Calculated properties

Formula, Space group, Case, Method, Result
tetragonal WPd7 (116), I4/mmm, -, r2SCAN, E_surf 1.75 J m⁻²
orthorhombic Na2PtS2, Cmc21, -, HSE06, theoretical lowest direct bandgap 2.78 eV; theoretical E_gap with SO coupling 2.25 eV
ZnAlSbTe, Pmn21, -, HSE06, total magnetic moment per atom 0.00 Bohr magnetons per atom
Cs2K2TeO5, P42/mnm, interstitial Cl, r2SCAN, volume change on inserting one Cl atom 31.3 Å³; Cl-induced change in net cell magnetic moment (one atom added) 0.96 μ_B